Relaxed structures from a DFT study of Si on P's site at the P core of the perfect 60° dislocation in GaP (F-43m)

They can include metastable forms and reference structures, such as a clean host or a free molecule. Learned potentials proposed many of the starting structures, and made any amorphous part.

The defect in the dipole's cell (Ga288P287Si, charge -1), relaxed in r2SCAN:
576
Lattice="18.2202 -18.9769 -0.8794 21.7806 18.9769 0.4988 0 0 15.4207" pbc="T T T"
P 23.85 -0.411 -0.225
P 22.12 -3.561 0.003
Ga 17.615 -2.765 -0.014
Ga 24.335 -2.755 0.007
P 20.068 -6.721 0.145
Ga 22.285 -5.93 0.126
P 15.468 -3.605 0.068
P 19.856 -16.21 0.191
Ga 15.506 -15.418 0.245
Ga 22.156 -15.42 0.19
P 22.308 -13.041 0.218
Ga 17.873 -12.25 0.245
Ga 24.588 -12.283 0.236
P 17.91 -9.888 0.245
P 24.624 -9.878 0.214
Ga 20.127 -9.088 0.204
P 26.88 -6.645 0.191
Ga 15.636 -5.95 0.202
P 29.165 -3.29 0.176
P 15.655 -13.059 0.302
Ga 26.878 -9.074 0.253
Ga 29.132 -5.756 0.254
P 10.646 -0.656 0.259
Ga 13.529 -9.119 0.358
P 13.471 -6.793 0.359
Ga 11.178 -2.92 0.386
P 11.332 -9.898 0.481
Ga 31.62 -2.633 0.47
Ga 9.109 -6.133 0.589
P 38.892 -0.42 0.635
P 6.884 -6.786 0.693
P 9.094 -3.85 0.711
P 32.247 -0.311 0.705
Ga 34.561 0.426 0.666
Ga 4.977 -2.748 0.843
P 35.062 2.759 0.804
Ga 33.124 6.769 0.922
P 5.516 -0.447 1.033
Ga 7.859 0.315 1.037
Ga 1.177 0.423 1.01
Ga 30.907 3.814 0.964
P 30.898 6.108 1.021
Si 8.505 2.627 1.108
P 28.749 3.008 1.117
Ga 28.669 9.88 1.123
Ga 10.877 3.283 1.233
P 10.897 5.774 1.212
Ga 26.498 6.808 1.197
P 13.138 9.094 1.233
P 26.462 9.131 1.216
P 24.337 5.951 1.307
Ga 13.116 6.665 1.281
P 19.873 9.08 1.331
Ga 15.388 9.882 1.304
Ga 22.088 9.886 1.307
P 22.145 12.246 1.336
P 15.452 12.275 1.309
Ga 24.361 13.066 1.297
P 15.624 2.731 1.412
Ga 17.834 3.544 1.44
Ga 24.462 3.602 1.365
P 17.694 5.916 1.359
Ga 19.909 6.713 1.356
Ga 17.723 13.038 1.352
P 17.917 15.406 1.412
P 24.53 15.418 1.376
Ga 20.205 16.216 1.42
P 13.857 -0.51 1.495
P 22.315 2.754 1.453
Ga 16.003 0.372 1.592
P 20.526 -0.419 1.679
P 27.16 -0.336 1.702
Ga 22.692 0.407 1.663
P 18.757 -3.571 1.935
Ga 20.942 -2.766 1.901
P 25.573 -3.509 1.978
Ga 14.342 -2.804 1.976
Ga 27.827 -2.653 2.032
Ga 29.071 0.873 1.959
Ga 18.79 -15.408 2.125
Ga 21.203 -12.249 2.144
P 21.247 -9.873 2.133
Ga 23.488 -9.087 2.131
P 16.746 -6.741 2.13
P 23.448 -6.703 2.069
Ga 18.936 -5.93 2.064
Ga 25.684 -5.894 2.094
P 16.54 -16.232 2.16
P 18.958 -13.042 2.165
Ga 14.603 -12.24 2.243
P 27.998 -9.914 2.199
Ga 16.813 -9.093 2.177
P 30.266 -6.611 2.212
P 14.617 -9.901 2.271
Ga 12.373 -6.03 2.303
P 12.255 -3.714 2.289
Ga 10.231 -9.16 2.431
Ga 32.554 -5.883 2.352
P 32.712 -3.494 2.404
P 10.204 -6.859 2.489
Ga 35.061 -2.751 2.466
Ga 5.845 -5.969 2.645
P 35.572 -0.417 2.582
Ga 37.862 0.403 2.571
P 5.928 -3.636 2.745
Ga 8.143 -2.982 2.686
Ga 31.361 0.693 2.675
Ga 34.102 3.643 2.751
P 34.178 5.97 2.829
P 2.205 -0.399 2.933
P 31.899 2.965 2.861
P 8.757 -0.728 2.993
Ga 4.504 0.419 2.954
P 5.003 2.755 3.008
Ga 7.379 3.475 3.016
Ga 29.805 6.838 2.972
P 29.775 9.144 3.029
Ga 27.65 3.764 3.066
P 7.461 5.886 3.067
P 27.61 6.074 3.108
Ga 9.75 6.62 3.108
Ga 12.006 9.926 3.139
P 12.192 2.616 3.197
P 14.304 5.888 3.23
Ga 23.228 6.74 3.239
P 16.519 9.082 3.239
P 23.185 9.093 3.227
Ga 25.378 9.913 3.16
P 25.413 12.251 3.208
Ga 12.612 0.251 3.314
P 25.572 2.807 3.298
Ga 14.408 3.492 3.307
P 21.038 5.924 3.288
Ga 16.537 6.697 3.274
Ga 18.757 9.87 3.259
P 18.824 12.241 3.277
Ga 21.065 13.044 3.273
P 21.26 15.406 3.338
Ga 23.509 16.243 3.318
P 19.002 2.751 3.391
Ga 21.186 3.563 3.366
P 17.192 -0.425 3.567
P 23.85 -0.411 3.63
Ga 19.363 0.397 3.567
Ga 25.98 0.482 3.584
Ga 17.615 -2.764 3.841
P 15.468 -3.605 3.922
P 22.119 -3.561 3.858
Ga 24.335 -2.755 3.861
Ga 22.135 -15.415 4.044
P 20.068 -6.72 4
P 26.88 -6.645 4.046
Ga 22.284 -5.93 3.981
P 29.165 -3.29 4.032
P 19.843 -16.209 4.052
Ga 15.506 -15.418 4.1
P 22.302 -13.038 4.075
Ga 24.577 -12.265 4.092
Ga 17.872 -12.25 4.099
P 17.909 -9.887 4.1
P 24.62 -9.866 4.075
Ga 20.126 -9.088 4.058
Ga 26.878 -9.073 4.107
Ga 15.636 -5.95 4.057
Ga 29.131 -5.756 4.109
P 10.657 -0.671 4.111
P 15.654 -13.059 4.157
Ga 13.529 -9.119 4.213
P 13.471 -6.792 4.214
Ga 11.186 -2.932 4.241
P 11.332 -9.899 4.337
Ga 31.62 -2.633 4.325
Ga 9.111 -6.141 4.447
P 6.885 -6.788 4.549
P 38.89 -0.42 4.491
Ga 34.561 0.426 4.521
P 9.101 -3.859 4.568
P 32.247 -0.311 4.56
Ga 4.985 -2.744 4.696
P 35.062 2.758 4.659
Ga 30.906 3.813 4.819
Ga 33.124 6.768 4.778
P 5.522 -0.429 4.887
Ga 7.881 0.305 4.887
Ga 1.174 0.423 4.865
P 30.897 6.107 4.876
P 8.483 2.641 4.979
P 28.749 3.005 4.972
Ga 28.669 9.879 4.979
Ga 10.905 3.307 5.079
P 10.88 5.772 5.064
Ga 13.121 6.654 5.134
Ga 26.498 6.808 5.052
P 13.132 9.085 5.087
P 26.462 9.131 5.071
Ga 24.462 3.602 5.22
P 17.695 5.916 5.214
P 24.337 5.952 5.162
Ga 19.91 6.714 5.211
P 19.874 9.081 5.186
Ga 15.385 9.876 5.158
Ga 22.09 9.887 5.162
P 22.147 12.248 5.191
P 15.45 12.271 5.165
Ga 17.721 13.036 5.207
Ga 24.364 13.069 5.152
P 24.534 15.423 5.23
P 15.631 2.729 5.271
P 22.315 2.754 5.308
Ga 17.839 3.544 5.298
P 17.916 15.404 5.268
Ga 20.203 16.215 5.275
P 13.863 -0.513 5.351
Ga 16.009 0.37 5.45
P 20.526 -0.419 5.533
Ga 22.693 0.408 5.517
P 27.16 -0.336 5.558
P 18.757 -3.57 5.79
P 25.572 -3.509 5.833
Ga 14.346 -2.808 5.833
Ga 20.942 -2.766 5.755
Ga 29.071 0.871 5.818
P 23.446 -6.699 5.926
Ga 18.936 -5.93 5.919
Ga 25.684 -5.894 5.95
Ga 27.826 -2.654 5.887
P 16.536 -16.231 6.018
Ga 18.783 -15.406 5.984
P 18.954 -13.041 6.021
Ga 21.198 -12.246 6
P 21.244 -9.871 5.99
Ga 16.812 -9.092 6.032
Ga 23.484 -9.081 5.989
P 16.747 -6.74 5.984
Ga 14.602 -12.24 6.098
P 14.617 -9.901 6.126
P 27.997 -9.917 6.054
P 30.265 -6.614 6.067
P 12.258 -3.715 6.147
Ga 12.375 -6.032 6.16
Ga 32.553 -5.885 6.207
Ga 10.232 -9.162 6.288
P 10.207 -6.861 6.347
P 32.711 -3.496 6.259
Ga 35.06 -2.752 6.321
P 35.57 -0.417 6.438
Ga 37.86 0.403 6.428
Ga 5.846 -5.966 6.499
Ga 8.147 -2.973 6.528
Ga 31.362 0.693 6.529
P 5.932 -3.631 6.599
Ga 34.102 3.643 6.605
P 31.899 2.965 6.716
P 34.178 5.97 6.684
P 8.762 -0.706 6.846
P 2.207 -0.398 6.787
Ga 4.505 0.413 6.812
P 5.01 2.753 6.85
Ga 29.806 6.837 6.827
Ga 7.371 3.47 6.89
Ga 27.651 3.764 6.92
P 7.465 5.874 6.906
P 29.776 9.143 6.884
P 27.61 6.073 6.963
Ga 9.751 6.621 6.971
Ga 12.006 9.922 6.995
Ga 25.38 9.914 7.015
P 12.173 2.611 7.052
P 14.302 5.886 7.087
P 21.039 5.924 7.143
Ga 16.538 6.695 7.129
Ga 23.229 6.741 7.094
P 16.518 9.08 7.094
P 23.186 9.094 7.082
Ga 18.757 9.869 7.113
P 18.823 12.24 7.132
P 25.414 12.253 7.063
Ga 21.065 13.044 7.128
Ga 12.619 0.241 7.168
P 19.005 2.751 7.248
P 25.572 2.807 7.153
Ga 14.406 3.492 7.154
Ga 21.189 3.563 7.222
P 21.26 15.406 7.193
Ga 23.51 16.241 7.173
P 17.195 -0.426 7.424
Ga 19.366 0.396 7.423
Ga 25.98 0.482 7.439
P 23.85 -0.411 7.485
P 22.119 -3.558 7.713
Ga 17.618 -2.766 7.697
Ga 24.335 -2.754 7.717
Ga 22.282 -5.925 7.836
P 15.47 -3.606 7.779
P 19.852 -16.209 7.902
Ga 22.147 -15.414 7.901
P 22.301 -13.038 7.929
Ga 24.578 -12.278 7.947
P 24.621 -9.876 7.924
Ga 20.124 -9.086 7.914
P 20.067 -6.719 7.855
P 26.879 -6.648 7.901
Ga 15.638 -5.952 7.913
P 29.164 -3.292 7.886
Ga 15.501 -15.417 7.956
P 15.652 -13.058 8.013
Ga 17.87 -12.248 7.955
P 17.907 -9.886 7.956
Ga 26.877 -9.076 7.964
Ga 29.131 -5.758 7.965
P 10.661 -0.66 7.971
Ga 13.53 -9.12 8.069
P 13.473 -6.794 8.071
Ga 11.185 -2.928 8.095
P 11.334 -9.901 8.192
Ga 31.619 -2.634 8.18
Ga 9.109 -6.132 8.298
P 38.892 -0.42 8.346
P 6.885 -6.785 8.403
P 9.096 -3.845 8.417
P 32.245 -0.312 8.415
Ga 34.559 0.425 8.377
P 35.059 2.758 8.515
Ga 4.986 -2.746 8.553
Ga 33.125 6.766 8.633
P 5.52 -0.429 8.745
Ga 1.177 0.423 8.72
Ga 30.907 3.813 8.674
P 30.898 6.107 8.731
Ga 7.875 0.296 8.753
P 8.491 2.63 8.819
P 28.749 3.008 8.827
Ga 28.67 9.881 8.833
Ga 10.912 3.312 8.944
P 10.88 5.773 8.923
Ga 26.499 6.809 8.907
P 13.132 9.084 8.943
P 26.463 9.132 8.926
P 24.338 5.952 9.017
Ga 13.123 6.654 8.993
P 19.874 9.081 9.041
Ga 15.385 9.875 9.014
Ga 22.09 9.887 9.017
P 22.147 12.248 9.046
P 15.45 12.27 9.02
Ga 24.364 13.068 9.007
P 15.624 2.728 9.122
Ga 24.464 3.603 9.075
P 17.694 5.916 9.07
Ga 19.91 6.714 9.066
Ga 17.721 13.035 9.062
P 17.916 15.404 9.123
P 24.535 15.423 9.086
Ga 20.204 16.215 9.13
P 13.864 -0.513 9.207
P 22.318 2.754 9.163
Ga 17.835 3.544 9.15
Ga 16.011 0.37 9.305
P 20.527 -0.419 9.39
P 27.16 -0.336 9.412
Ga 22.694 0.408 9.373
P 18.758 -3.571 9.646
Ga 20.943 -2.766 9.612
P 25.573 -3.508 9.687
Ga 14.347 -2.809 9.687
Ga 27.827 -2.653 9.742
Ga 29.071 0.873 9.669
Ga 18.785 -15.406 9.835
P 21.244 -9.871 9.843
Ga 23.484 -9.08 9.839
P 16.747 -6.741 9.841
P 23.446 -6.698 9.777
Ga 18.937 -5.93 9.776
Ga 25.684 -5.894 9.804
P 16.537 -16.231 9.869
P 18.954 -13.041 9.875
Ga 21.199 -12.246 9.858
P 27.997 -9.916 9.91
Ga 16.813 -9.093 9.889
P 30.265 -6.614 9.922
Ga 14.602 -12.24 9.955
P 14.617 -9.901 9.983
Ga 12.375 -6.03 10.014
P 12.257 -3.713 10.002
Ga 10.232 -9.162 10.14
Ga 32.554 -5.885 10.062
P 32.712 -3.496 10.114
P 10.206 -6.86 10.196
Ga 35.061 -2.752 10.176
P 35.571 -0.417 10.292
Ga 37.861 0.403 10.282
Ga 5.846 -5.966 10.355
Ga 8.145 -2.972 10.385
Ga 31.36 0.693 10.386
P 5.931 -3.631 10.456
Ga 34.101 3.643 10.462
P 34.178 5.97 10.541
P 2.207 -0.398 10.642
P 31.898 2.965 10.572
P 8.756 -0.707 10.711
Ga 4.506 0.413 10.674
P 5.011 2.753 10.707
Ga 7.373 3.469 10.738
Ga 29.806 6.838 10.682
P 29.776 9.144 10.739
Ga 27.651 3.765 10.777
P 7.465 5.874 10.761
P 27.61 6.074 10.818
Ga 9.751 6.621 10.834
P 12.173 2.611 10.911
P 14.303 5.887 10.944
Ga 23.229 6.741 10.949
P 23.186 9.094 10.937
Ga 12.006 9.923 10.852
Ga 25.379 9.914 10.87
P 25.414 12.253 10.919
Ga 12.619 0.24 11.025
P 25.573 2.807 11.009
Ga 14.406 3.492 11.011
P 21.039 5.924 10.998
Ga 16.539 6.696 10.985
P 16.518 9.08 10.95
Ga 18.757 9.869 10.969
P 18.824 12.24 10.987
Ga 21.065 13.044 10.983
P 21.261 15.406 11.048
Ga 23.511 16.242 11.029
P 19.006 2.751 11.099
Ga 21.189 3.563 11.075
P 17.195 -0.426 11.279
P 23.85 -0.411 11.341
Ga 19.366 0.397 11.278
Ga 25.98 0.482 11.295
P 15.469 -3.606 11.634
P 22.12 -3.561 11.569
Ga 17.617 -2.765 11.552
Ga 24.335 -2.755 11.572
P 20.068 -6.72 11.711
Ga 22.285 -5.93 11.692
P 29.165 -3.29 11.741
P 19.846 -16.209 11.752
Ga 15.506 -15.418 11.811
Ga 22.139 -15.415 11.76
P 22.303 -13.037 11.782
Ga 24.577 -12.262 11.8
Ga 17.872 -12.25 11.811
P 17.909 -9.887 11.811
P 24.62 -9.864 11.773
Ga 20.126 -9.088 11.77
Ga 26.878 -9.072 11.82
P 26.88 -6.644 11.755
Ga 15.637 -5.951 11.768
Ga 29.132 -5.756 11.82
P 10.66 -0.66 11.827
P 15.654 -13.059 11.868
Ga 13.529 -9.118 11.925
P 13.471 -6.792 11.926
P 11.332 -9.897 12.047
Ga 11.183 -2.928 11.952
Ga 31.62 -2.633 12.035
Ga 9.111 -6.14 12.149
P 38.891 -0.42 12.2
Ga 34.561 0.426 12.231
P 6.885 -6.787 12.258
P 9.099 -3.857 12.265
P 32.247 -0.311 12.27
Ga 4.986 -2.745 12.411
P 35.062 2.758 12.37
Ga 30.906 3.813 12.53
Ga 33.124 6.769 12.489
P 5.523 -0.43 12.603
Ga 7.881 0.304 12.625
Ga 1.175 0.423 12.576
P 30.897 6.108 12.587
P 8.484 2.639 12.659
P 28.749 3.006 12.683
Ga 28.669 9.88 12.688
Ga 10.908 3.309 12.808
P 10.88 5.773 12.782
Ga 26.498 6.808 12.762
P 13.132 9.085 12.799
P 26.462 9.131 12.781
Ga 24.462 3.602 12.931
P 17.695 5.917 12.925
P 24.337 5.952 12.873
Ga 13.122 6.654 12.851
Ga 19.91 6.714 12.921
P 19.875 9.081 12.896
Ga 15.385 9.876 12.87
Ga 22.09 9.888 12.872
P 22.147 12.248 12.901
P 15.45 12.271 12.875
Ga 17.721 13.036 12.917
Ga 24.364 13.069 12.863
P 24.535 15.423 12.941
P 15.632 2.73 12.973
P 22.315 2.754 13.018
Ga 17.84 3.545 13.002
P 17.916 15.405 12.978
Ga 20.204 16.215 12.986
P 13.862 -0.511 13.064
P 20.526 -0.419 13.245
Ga 16.009 0.371 13.158
Ga 22.693 0.407 13.228
P 27.16 -0.336 13.268
P 18.758 -3.571 13.501
P 25.573 -3.509 13.543
Ga 14.344 -2.807 13.542
Ga 20.943 -2.767 13.467
Ga 29.072 0.872 13.528
P 23.448 -6.703 13.635
Ga 18.937 -5.931 13.631
Ga 27.827 -2.653 13.597
P 16.54 -16.232 13.726
Ga 18.791 -15.408 13.693
P 18.958 -13.042 13.731
Ga 21.203 -12.249 13.713
P 21.247 -9.873 13.699
Ga 16.813 -9.093 13.744
Ga 23.488 -9.087 13.698
P 16.747 -6.741 13.696
Ga 25.685 -5.894 13.66
Ga 14.603 -12.24 13.809
P 14.617 -9.901 13.837
P 27.999 -9.912 13.764
P 30.266 -6.61 13.777
Ga 12.372 -6.028 13.87
Ga 32.555 -5.883 13.917
P 12.254 -3.711 13.859
Ga 10.231 -9.158 13.997
P 32.713 -3.494 13.969
Ga 35.062 -2.751 14.031
P 10.203 -6.856 14.054
P 35.572 -0.416 14.148
Ga 37.862 0.403 14.137
Ga 5.844 -5.969 14.21
Ga 8.148 -2.989 14.232
Ga 31.362 0.693 14.24
P 5.93 -3.637 14.311
Ga 34.102 3.644 14.317
P 31.899 2.965 14.427
P 34.178 5.971 14.395
P 2.207 -0.398 14.496
Ga 4.507 0.42 14.531
P 5.01 2.756 14.55
Ga 29.805 6.838 14.537
P 8.741 -0.739 14.565
Ga 7.386 3.479 14.611
Ga 27.65 3.764 14.631
P 7.462 5.892 14.597
P 29.775 9.144 14.594
P 27.61 6.074 14.673
Ga 9.75 6.623 14.695
Ga 12.006 9.927 14.707
Ga 25.378 9.912 14.725
P 12.194 2.621 14.769
P 14.305 5.89 14.8
Ga 16.538 6.698 14.839
Ga 23.228 6.74 14.804
P 16.519 9.083 14.805
P 23.185 9.093 14.792
Ga 18.758 9.87 14.824
P 18.824 12.241 14.842
P 25.412 12.25 14.774
Ga 21.065 13.045 14.839
Ga 12.604 0.251 14.874
P 25.572 2.807 14.864
Ga 14.411 3.493 14.858
Ga 21.186 3.562 14.931
P 21.038 5.924 14.854
P 21.26 15.407 14.903
Ga 23.51 16.243 14.884
P 19.002 2.751 14.956
P 17.192 -0.425 15.134
Ga 19.364 0.397 15.133
Ga 25.979 0.482 15.15
